First-principles data

DFT (r2SCAN) gives Co diffusion along the coincidence interface of Rh(111) with β-Si3N4(0001) (matched at 25:3 surface cells, rotated by 30°, Si3N4 strained by 2% and 2%) (remark: this method missed its lab check; an idealized interface) an activation enthalpy of diffusion in the [1̄01] direction, including any defect formation enthalpy of 2.58 eV, an activation enthalpy of diffusion in the [12̄1] direction, including any defect formation enthalpy of 2.58 eV, a minimum activation energy over directions, referenced to bulk diffusion of -0.86 eV and a lowest grain-boundary diffusion activation energy relative to bulk, including the segregation energy of -1.20 eV.